DFT results

We ran MACE-MPA-0+D3(BJ) (machine-learned potential) on a two-dimensional structure of In₂SeS (P3̄m1) (2L) and found that its energy of cleavage is 0.3 J/m^2. When a two-dimensional structure of BiSb₃S₃Te₃ (Cm) (2L) is calculated with r2SCAN+D3(BJ), the energy of cleavage is 0.3 J/m^2.